First-principles data

## InAlP2 in P3m1, Pb substituting for Al, 1 in 9
GGA-PBE results
substitution energy: 1.99 eV

## SnCuO2 in P4mm, Sb substituting for Cu, 1 in 8
optB88-vdW results
remark: doubtful: it includes the strain energy of another functional's geometry
substitution energy: -1.51 eV

## ScCu2N2Cl in #187, strontium on the scandium site (Sr_Sc), 1 of 4 replaced
PET-OMat-S (machine-learned potential) results
substitution energy: 3.34 eV

## PdSeS in #14, bromine on the sulfur site (Br_S), 1 of 8 replaced
r²SCAN results
remark: doubtful: it includes the strain energy of another functional's geometry
substitution energy: 0.94 eV

## VW2Ge3Si3 in #8, arsenic on the silicon site (As_Si) (next to 2 Ge, 3 Si, 2 V and 3 W), 1 of 9 replaced
r²SCAN+SOC results
remark: doubtful: it includes the strain energy of another functional's geometry
substitution energy: 0.54 eV

## ThGa2 in #141, indium on the gallium site (In_Ga), doped at 1 in 20, biaxially strained by +1.6% in the (001) plane
r²SCAN results
substitution energy: 0.79 eV

## GaPO4 in I-4, V substituting for P, 1 in 5
GGA-PBE results
substitution energy: -0.05 eV

## Mo2SSeTe2 in P3m1, P substituting for S, 1 in 4
MACE-MPA-0 (machine-learned potential) results
remark: doubtful: it includes the strain energy of another functional's geometry
substitution energy: 1.46 eV

## TaNb5N6 in #25, fluorine on the nitrogen site (F_N) (site 4 of 4), 1 of 12 replaced
GGA-PBEsol results
remark: doubtful
substitution energy: 2.29 eV

## GaSb in I-4m2, Te substituting for Sb, under +3% of biaxial strain in the (001) plane, 1 in 16
GGA-PBEsol results
remark: doubtful
substitution energy: 0.18 eV

## TaWSSe3 in P3m1, Fe substituting for W, 1 in 4
DFT-LDA results
remark: doubtful: it includes the strain energy of another functional's geometry
substitution energy: 2.20 eV

## H4NF in #186, carbon on the nitrogen site (C_N), 1 of 6 replaced
DFT-LDA results
remark: doubtful
substitution energy: 5.35 eV

## TaSiC2 in #186, aluminum on the silicon site (Al_Si), 1 of 8 replaced
DFT-LDA results
remark: doubtful: it includes the strain energy of another functional's geometry
substitution energy: -0.21 eV

## Ga5AlN6 in #156, germanium on the nitrogen site (Ge_N) (site 1 of 6), 1 of 24 replaced
GGA-PBEsol results
substitution energy: 5.58 eV

## NaCu3TiSe4 in #215, cadmium on the sodium site (Cd_Na), 1 of 4 replaced
PET-OMat-S (machine-learned potential) results
substitution energy: 2.07 eV

## RuCo2NiSi8 in #123, copper on the cobalt site (Cu_Co), 1 of 4 replaced
PET-OMat-S (machine-learned potential) results
substitution energy: 1.31 eV